First-principles data

1. Ag2Na3H5 (C2/m): r²SCAN formation energy 0.11 eV atom⁻¹
2. Ga3Al2N3As2 (R3m): r²SCAN electronic DOS in a window of about ±0.2 eV centered on the Fermi energy 0.100 states/eV per atom
3. half-Heusler ScAuSn, -2% uniaxial strain parallel to [001]: PET-OMat-S (machine-learned potential) E_strain 2.140 meV/atom, uniaxial stress (+ tensile, − compressive) -1.517 GPa
4. BaRh2GaAs (I4mm), +0.5% biaxial strain in the (100) plane: SevenNet-0 (machine-learned potential) V/N 21.6 A^3/atom
5. Li2HgCl4 (I-42m), under 0.5 GPa pressure: HSE06 computed band-gap energy 4.28 eV
6. LaScGa2 (Cmmm): HISS electronic DOS in a window of about ±0.4 eV centered on the Fermi energy 0.445 states/eV per atom
7. HfSnPt2Se8 (P2/m), +1.2% uniaxial strain along [100]: N12-SX computed minimum direct band gap 1.408 eV
8. CdGaAlSTe2Se (P1): TM hole effective mass mh* harmonically averaged over directions 0.341 m₀, mixing enthalpy with respect to P1 CdGaAlSSe3 and P1 CdGaAlSTe3 4.875 meV/atom
9. Cu3Au-type HfPt3, -2.25% isotropic strain within the (001) plane: SevenNet-0 (machine-learned potential) (remark: without LO-TO splitting) highest Γ-point phonon frequency 132 cm⁻¹
10. InAuNiSn (P3m1), +0.75% isotropic strain within the (11-20) plane: HSE06 (remark: doubtful) E_strain 0.912 meV/atom
11. Li2ThPbSe4 (P2/m): PET-MAD-S 1.6 (machine-learned potential) (remark: without LO-TO splitting) highest Γ-point phonon frequency 255 cm⁻¹
12. SrNbNO2 (P4mm): r²SCAN formation energy -2.58 eV atom⁻¹
13. NaBaLaI6 (P3): MACE-MPA-0 (machine-learned potential) incompressibility 21 GPa
14. HgZn2SeTe2 (Imm2), uniaxial ε_[010] = +1%, ε⊥ = 0: PBEsol E_strain 0.729 meV/atom, uniaxial stress (+ tensile, − compressive) 0.826 GPa
15. Mg3STe2 (Imm2): B1WC V/N 29.0 A^3/atom
16. CsKRb2Mg4Bi4 (I4mm): r2SCAN+D3(BJ)-ATM+SOC formation energy -0.60 eV atom⁻¹